- Zr$_{3}$O (space group No. 167), C-on-O substitution (C$_\text{O}$), substituted fraction x = 1/8: GGA-PBE lattice constant a 5.663 Å, lattice constant c 15.71 Å, mean distance from the doped site to its 6 nearest neighbours 2.269 Å, change in volume per atom 0.638 %
- Ge2SiC (space group Pmm2), B substituting for C, 1 in 8: GGA-PBEsol density of states within about 0.4 eV of the Fermi level 0.203 states/eV per atom
- gallium nitride (GaN) (space group No. 119), Ge-on-N substitution (Ge$_\text{N}$), (001)-oriented, in-plane biaxial strain of -2.4%, 1 of 16 sites doped: GGA-PBEsol (remark: doubtful: the moment doesn't fit the electron count, so bands are partly filled on this k-mesh) net spin moment of the cell 0.775 μB, largest spin moment on one atom 0.102 μB
- Ti$_{2}$Rh$_{5}$Cu$_{2}$Al$_{5}$ (space group No. 99): optB88-vdW density of states within about 0.4 eV of the Fermi level 0.505 states/eV per atom, spin polarisation near the Fermi level 1.82 %
- KAg2AsO4 (space group I-42m), (100) surface, 14.7 Å film: r2SCAN+D4 calculated smallest direct gap 0.898 eV
- AlB2-type titanium diboride (space group No. 191), neutral Ti monovacancy (V$_\text{Ti}$), 24-atom supercell, Ti-rich conditions: r²SCAN formation energy 5.56 eV
- SnGeS2Se2 (space group Pm): r2SCAN+rVV10 (remark: doubtful: it includes the strain energy of another functional's geometry) formation energy -0.35 eV per atom
- La$_{5}$Sn$_{3}$ (space group No. 193), neutral Sn monovacancy (V$_\text{Sn}$), supercell size: 32 atoms: r²SCAN mean outward shift of the defect site's first shell of neighbours 0.028 Å, largest shift of a host atom 0.137 Å
- GeSi$_{2}$O$_{6}$ (space group No. 5), Sb-on-Ge substitution (Sb$_\text{Ge}$), substituted fraction x = 1/4: PBEsol+D3(BJ) net spin moment of the cell 1 μB, largest spin moment on one atom 0.199 μB
- InGaSe2 (space group P-6m2), neutral Se vacancy (next to 3 Ga), 32-atom cell, from the pure elements: PBE+D3(BJ) formation energy 3.06 eV
- GeSiO4 (space group C2221): GGA-PBEsol volume 14.6 Å³ per atom
- Ga$_{2}$TeSe (space group No. 186), 2D sheet, 4-layer: r2SCAN+D3(BJ) (remark: doubtful) electron affinity 3.64 eV
- NbW (space group No. 65): WC density of states within about 0.2 eV of the Fermi level 0.584 states/eV per atom, mean Fermi velocity 7.948 10⁵ m/s
- B2 CoFe (space group Pm-3m), (110) surface, 9.9 Å film: GGA-PBEsol net magnetic moment 2.24 μB per atom
- YSc$_{3}$Pt$_{4}$Bi$_{4}$ (space group No. 215): PET-OMat-S (machine-learned potential) formation energy -0.92 eV per atom
- VHf2NbO8 (space group I-4): GGA-PBEsol largest spin moment on one atom 1.364 μB
- ReSSe (space group No. 164): PBE+D3(BJ) volume 17.9 Å³ per atom
- calcium zirconate (CaZrO$_{3}$) (space group No. 156), (0001) biaxial strain ε$_{∥}$ = +2%, ordered-cell indexing: LDA lattice constant a 3.596 Å, lattice constant c 5.451 Å
- SiO2, (100) film, about 8 Å thick, with S for the outermost O: GGA-PBEsol calculated band gap 0.52 eV
- Si$_{3}$GeSn$_{2}$ (space group No. 119): GGA-PBEsol (remark: doubtful: the gap is so narrow that the bands may be inverted) hole mass (harmonic mean over directions) 0.080 m_e
- VSnSSe3 (space group Cm), sheet, 1 layer: PBE+D3(BJ) formation energy -0.39 eV per atom
- NbWO4 (space group P-6m2), Bi substituting for Nb, 1 in 4: PBE+D3(BJ) mean distance from the doped site to its 6 nearest neighbours 2.584 Å, change in volume per atom 11.26 %
- ZrNF (space group F-43m), (110) surface, 3.6 Å film: HSE electron affinity 1.67 eV
- Mg$_{2}$SnS$_{3}$ (space group No. 71), (010) slab, 13.7-Å-thick slab: SevenNet-l3i5 (machine-learned potential) surface energy 0.15 J/m²